{"formula": "H-covered Si(001)-(2×1) with rebonded SB step edges, apart from the reacting sites", "case": "reaction CH3* + H* → CH4(g) (recombinative desorption) at the two atoms of the upper terrace's last dimer (Si-CH3 and Si-H), periodic surface cell, 4.73 nm²", "xc": "HSE06-D3(BJ)//r²SCAN+rVV10 with a CCSD(T) cluster correction", "remark": "r2SCAN+rVV10 missed its lab check on barriers; a bare dimer is flat rather than buckled in some state", "activation barrier [eV]": 3.09}
{"formula": "a-GaF₃", "case": "ligand transfer F* + SiCl4 → Cl* + SiFCl3, which hands Cl to a top Ga atom (originally bonded to 5 F), 1.39 nm^2 surface supercell", "xc": "rev-vdW-DF2//r²SCAN+rVV10", "remark": "r2SCAN+rVV10 missed its lab check on barriers; one site of one small amorphous model", "activation barrier (from the adsorbed state) [eV]": 0.42, "transition-state energy (relative to the separated reactants) [eV]": -0.01, "reverse barrier (from the adsorbed products) [eV]": 1.19, "overall barrier (largest rise from any state to a later one, desorption included) [eV]": 0.42}
{"formula": "hydroxylated α-quartz SiO₂(0001) (9.7 geminal silanols/nm²)", "case": "etch step (*O)2SiF2 + HCl(g) + NH3(g) → (*O)SiClF2 + *OH + NH3(g) (HCl breaking the Si-O back bond, with NH3 as the proton's relay), supercell cross-section 1.44 nm²", "xc": "RPBE//r²SCAN+rVV10", "remark": "r2SCAN+rVV10 missed its lab check on barriers; a higher saddle may lie on the way; a proton is already shared or passed in the adsorbed state; the saddle covers only a later part of the step", "activation barrier (from the adsorbed state) [eV]": 2.16}
{"formula": "Si₀.₅Ge₀.₅(100)-(2×1):H (one H per dimer atom)", "case": "etch step H2O2(g) → H2O (near the surface, with no covalent bond to it) + O (on a further Ge and its neighbour Si), with the surface's Ge-Si parted (the first reaction of H2O2 near the Si-Si back bond of (*GeH)(*Si)2SiH), near the site: one Si that starts bonded to Si at 2.35, Ge at 2.38, Ge at 2.40 and Ge at 2.41 Å, 1.22 nm² cell", "xc": "r²SCAN+rVV10", "remark": "this method missed its lab check on barriers; a structure isn't fully relaxed; another bond may react more easily; one random arrangement of the alloy", "activation barrier (from the adsorbed state) [eV]": 0.62, "transition-state energy (relative to the separated reactants) [eV]": 0.31, "reverse barrier [eV]": 2.45, "overall barrier (largest rise from any state to a later one) [eV]": 0.62}
{"formula": "ZnF2(110) with one added ZnF2 unit", "case": "ligand transfer F* + AlCl(CH3)2 → CH3* + AlFCl(CH3), which hands CH3 to the added Zn atom (originally bonded to 5 F), 1.65 nm² cell", "xc": "HSE06-D3(BJ)//r²SCAN+rVV10", "remark": "r2SCAN+rVV10 missed its lab check on barriers; a higher saddle may lie on the way; a surface atom is also pulled from its site", "activation barrier (from the adsorbed state) [eV]": 0.39, "transition-state energy (relative to the separated reactants) [eV]": -1.93, "reverse barrier (from the adsorbed products) [eV]": 0.83}
{"formula": "(0001) LaF₃", "case": "ligand transfer F* + AlCl(CH3)2 → Cl* + AlF(CH3)2, which hands Cl to a top La atom (originally bonded to 9 F; already with 1 Cl in place of as many F), 1.33 nm^2 surface supercell", "xc": "rev-vdW-DF2//r²SCAN+rVV10", "remark": "r2SCAN+rVV10 missed its lab check on barriers; a higher saddle may lie on the way; a lower path may exist; other bonds change too; the products lie above the transition state; the saddle covers only part of the step; the saddle may be that of another motion", "activation barrier (from the adsorbed state) [eV]": 0.32, "transition-state energy (relative to the separated reactants) [eV]": -1.25}
{"formula": "β-Si3N4(10-10) with 4.5 NH2 and 4.5 NH per nm²", "case": "etch step (*N)2Si(OH)2 + H2O(g) → (*N)Si(OH)3 + *NH (H2O breaking the Si-N back bond, with a neighbouring group of the surface as the proton's relay; once the site has reacted with 1 H2O), 1.32 nm² cell", "xc": "HSE06-D3(BJ)//r²SCAN+rVV10 with a ωB97M-V cluster correction", "remark": "r2SCAN+rVV10 missed its lab check on barriers", "activation barrier (from the adsorbed state) [eV]": 2.00, "transition-state energy (relative to the separated reactants) [eV]": 1.39, "reverse barrier [eV]": 1.64}
{"formula": "Ge(111) with one H on each top Ge atom", "case": "etch step I(g) → I (on its neighbour Ge), with the surface's Ge-Ge parted (the first reaction of I• near the Ge-Ge back bond of (*Ge)GeI3; once the site has reacted with 2 HI), 1.25 nm^2 surface supercell", "xc": "rev-vdW-DF2//r²SCAN+rVV10", "remark": "r2SCAN+rVV10 missed its lab check on barriers; a barrierless path may exist; another bond may react more easily; its electronic state is in doubt; semilocal DFT tends to lower or remove radicals' barriers", "activation barrier (from the adsorbed state) [eV]": 0.01, "reverse barrier [eV]": 0.77}
{"formula": "fluorinated β-Ga2O3(010), with 11.6 F per nm²", "case": "ligand transfer F* + Si(CH3)3(NMe2) → NMe2* + SiF(CH3)3, which hands NMe2 to a top Ga atom (originally bonded to 3 F and 2 O), 1.37 nm² cell", "xc": "RPBE//r²SCAN+rVV10", "remark": "r2SCAN+rVV10 missed its lab check on barriers; the surface is metastable, as it has a lower form", "activation barrier (from the adsorbed state) [eV]": 1.08, "transition-state energy (relative to the separated reactants) [eV]": 1.02, "reverse barrier (from the adsorbed products) [eV]": 0.64}
{"formula": "bare GaAs(110) surface", "case": "reaction Ga(CH3)3(g) → Ga(CH3)2* + CH3* (dissociative adsorption; Ga(CH3)2 goes to the Sb atom and CH3 to the Ga atom) at two bonded surface atoms (bare Ga and bare Sb), periodic surface cell, 1.35 nm²", "xc": "rev-vdW-DF2//r²SCAN+rVV10", "remark": "r2SCAN+rVV10 missed its lab check on barriers", "activation barrier (from the adsorbed state) [eV]": 0.25, "transition-state energy (relative to the separated reactants) [eV]": -0.40, "reverse barrier [eV]": 0.55, "overall barrier (largest rise from any state to a later one) [eV]": 0.25}
{"formula": "bare monoclinic-phase HfO₂(-111)", "case": "reaction H2 → H* + H* (dissociative adsorption), slab area 1.31 nm² per cell", "xc": "RPBE//r²SCAN+rVV10", "remark": "r2SCAN+rVV10 missed its lab check on barriers", "activation barrier (from the adsorbed state) [eV]": 0.87, "transition-state energy (relative to the separated reactants) [eV]": 0.91, "reverse barrier [eV]": 0.37, "overall barrier (largest rise from any state to a later one) [eV]": 0.91}
{"formula": "bare TiN(111) with Ti as the outermost layer", "case": "etch step CH3Cl(g) → CH3 (on 3 Ti) + Cl (on 3 Ti) (CH3Cl breaking its C-Cl bond), 0.93 nm^2 surface supercell", "xc": "r²SCAN+rVV10", "remark": "not checked against measurements; no saddle was found; r2SCAN+rVV10's magnetism here may be an artefact", "activation barrier (from the start of the path) [eV]": 0.00}
{"formula": "hydroxylated α-phase Al₂O₃(0001) at 15.3 bridging OH per nm²", "case": "reaction O-H* + SiMeCl3 → O-SiMeCl2* + HCl (first ligand exchange), slab area 1.37 nm² per cell", "xc": "HSE06-D3(BJ)//r²SCAN+rVV10", "remark": "r2SCAN+rVV10 missed its lab check on barriers", "activation barrier (from the adsorbed state) [eV]": 1.00, "transition-state energy (relative to the separated reactants) [eV]": 0.37, "overall barrier (largest rise from any state to a later one, desorption included) [eV]": 1.00}
{"formula": "H-terminated Ge(001)-(2×1) except at the reaction site", "case": "reaction Si3H8(g) → Si2H5* + SiH3* (dissociative adsorption; Si2H5 goes to the Ge atom and SiH3 to the Sn atom) at the two atoms of one dimer (bare Ge and bare Sn), periodic surface cell, 2.56 nm²", "xc": "HSE06-D3(BJ)//r²SCAN+rVV10 with a ωB97M-V cluster correction", "remark": "r2SCAN+rVV10 missed its lab check on barriers; one fragment hasn't reached its own site", "activation barrier (from the adsorbed state) [eV]": 0.34, "transition-state energy (relative to the separated reactants) [eV]": -0.38, "overall barrier (largest rise from any state to a later one) [eV]": 0.34}
{"formula": "otherwise adsorbate-free InAs(110) surface", "case": "reaction In(CH3)2* → InCH3* + CH3* (decomposition of an adsorbed fragment; the group's CH3 moves to a surface In atom that is three or more bonds from its site, and its In atom bonds to a surface In atom that is bonded to its site) at two bonded surface atoms (In-CH3 and As-In(CH3)2), periodic surface cell, 1.57 nm²", "xc": "RPBE//r²SCAN+rVV10", "remark": "r2SCAN+rVV10 missed its lab check on barriers", "activation barrier [eV]": 0.65, "reverse barrier [eV]": 0.39}
{"formula": "bare Pt(111)", "case": "reaction F* + SiF3* → SiF4 (ligand's removal by a reducing agent's fragment; following SiF4 → SiF3* + F*; the grafted Si is bonded to one Pt of the surface), 1.07 nm² cell", "xc": "RPBE//r²SCAN+rVV10", "remark": "not checked against measurements; its electronic state is in doubt", "activation barrier [eV]": 0.17, "reverse barrier (from the adsorbed products) [eV]": 0.11}
{"formula": "otherwise H-covered InN(0001)", "case": "reaction OH* + H* → O* + H2(g) (elimination from an adsorbed fragment; the group's H leaves with the other site's H) at two neighbouring top atoms (In-OH and In-H), H on three top atoms in four, 1.30 nm² cell", "xc": "RPBE//r²SCAN+rVV10", "remark": "not checked against measurements; the surface rearranged as it relaxed", "activation barrier [eV]": 1.28, "reverse barrier (from the adsorbed products) [eV]": 0.50}